DFT results

Task: estimate the r2SCAN on r2SCAN+rVV10 geometries result for a free-standing (100) film of 6 cation layers cut from β (C2/m) Ga2O3 (indexed on a 12.2 × 3.0 × 5.8 Å cell, 2×1 cell, bare, doped with 1 In for Ga per 35 Å² cell, dopants in the second cation layer) (remark: the same calculation in r2SCAN+rVV10 missed its lab check).
Answer: E_seg of In from mid-film, negative = favorable -0.066 eV per In